{"formula": "a-InGaZnO₄ cooled at a rate of 270 × 10¹² K/s", "case": "In atom (bonded to 5 O; 2.69 Å from the defect) at interstitial H (charge +1; as a hydroxyl; nearest metals Zn at 2.2 Å, Ga at 2.4 Å, Zn at 2.6 Å, Zn at 2.7 Å and In at 2.7 Å)", "xc": "LAK on r2SCAN geometries", "remark": "such values missed their lab check, which had only other elements; a learned potential made the glass", "¹¹⁵In C_Q [MHz]": 313}